DFT results

## parallel bilayer of WS2 on MoS2 midway between AbA BcB and AbA CaC stacking, letters run bottom to top, capital letters denote anions, lattice-matched by strain, E_ext = D/ε_0 out of plane, positive upward, no ionic relaxation in the field
r²SCAN+rVV10 results
remark: not checked against measurements
energy relative to AbA BcB stacking at 2 V/nm: 13.19 meV per unit cell

## a parallel bilayer of H-MoTe2 midway between AbA BcB and AbA CaC stacking, sites lettered from the bottom, anions in capitals, in an applied vertical field D/ε0, positive upward, atoms held fixed
LDA results
remark: not checked against measurements
energy relative to AbA BcB stacking at 2 V/nm: 25.54 meV per unit cell